According to optB88-vdW//rev-vdW-DF2, Al(CH3)3* + ScCl3* → Al(CH3)3Cl* + ScCl2* on Al3Sc(111) (Al/Sc termination) (remark: the same calculation in rev-vdW-DF2 missed its lab check; only an estimate, as no saddle converged) has an energy barrier measured from the isolated adsorbed reactants of 1.08 eV. At the rev-vdW-DF2 level, the reaction MoO(C2H5)Cl2* + H* → MoOCl2* + C2H6* on Mo(110) (remark: this method missed its lab check; the saddle is only one stage's, and another may be higher; DFT didn't follow the whole path) shows an energy barrier measured from the isolated adsorbed reactants of 1.38 eV. According to rev-vdW-DF2, the reaction TaNF3* + H* → TaNF2* + HF* on N-terminated ε-TaN(10-11) (remark: this method missed its lab check; freeing the products takes more than this barrier; probably too high; only an estimate, as no saddle converged; a reactant or product has no intact minimum) has an energy barrier measured from the isolated adsorbed reactants of 2.50 eV. According to RPBE//rev-vdW-DF2, the reaction tmm* + O* → CH2C(CH)CH2* + OH* on Ru(10-11) (tmm: trimethylenemethane) has an energy barrier measured from the isolated adsorbed reactants of 1.46 eV. According to optB88-vdW//rev-vdW-DF2, CH3NC(CH3)NCH2* + O* → CH3NC(CH3)NCH* + OH* on Co(0001) (remark: the same calculation in rev-vdW-DF2 missed its lab check) has an energy barrier measured from the isolated adsorbed reactants of 1.06 eV. According to RPBE//rev-vdW-DF2, the reaction of adsorbed Al(CH3)2BrCl with adsorbed TiBr3 to give adsorbed Ti(CH3)Br3 and adsorbed Al(CH3)BrCl on Al-terminated γ-TiAl(110) (remark: may include the slab's own magnetism; only an estimate, as no saddle converged; further bonds break past the saddle) has an energy barrier measured from the isolated adsorbed reactants of 1.22 eV. At the rev-vdW-DF2 level, the reaction Rh(Cp)* + H* → Rh* + CpH* on Si-terminated MnP-type RhSi(011) (axes b < a < c) (remark: this method missed its lab check; the path may rise further; only an estimate, as no saddle converged) shows an energy barrier measured from the isolated adsorbed reactants of 2.28 eV. According to optB88-vdW//rev-vdW-DF2, the reaction TaBr5* + SiH3* → TaBr4* + SiH3Br* on Si-terminated TaSi2(10-12) (remark: the same calculation in rev-vdW-DF2 missed its lab check; a lower path, on which other bonds change too, may exist; the barrier may be far too high, as the path may not begin at the reactant's lowest pose; only an estimate, as no saddle converged) has an energy barrier measured from the isolated adsorbed reactants of 1.57 eV. According to rev-vdW-DF2, the elementary step Ta(C2H5)I4(ads) + H(ads) → TaI4(ads) + C2H6(ads) on the Al-terminated (110) surface of Al3Ta (remark: this method missed its lab check) has an energy barrier measured from the isolated adsorbed reactants of 0.73 eV. According to optB88-vdW//rev-vdW-DF2, the reaction CH2C* + O* → CHC* + OH* on W(110) (remark: the same calculation in rev-vdW-DF2 missed its lab check; a lower path, on which other bonds change too, may exist) has an energy barrier measured from the isolated adsorbed reactants of 1.55 eV. At the r2SCAN+rVV10//rev-vdW-DF2 level, CH2CH* + O* → C2H2* + OH* on Rh(111) (remark: the same calculation in rev-vdW-DF2 missed its lab check; a lower path, on which other bonds change too, may exist; the slab's lower magnetic state isn't used) shows an energy barrier measured from the isolated adsorbed reactants of 1.24 eV. According to rev-vdW-DF2, Al(C2H5)3* + NiCl2* → Al(C2H5)3Cl* + NiCl* on NiAl(110) (Al/Ni termination) (remark: this method missed its lab check; the saddle is only one stage's, and another may be higher; DFT didn't follow the whole path) has an energy barrier measured from the isolated adsorbed reactants of 0.89 eV.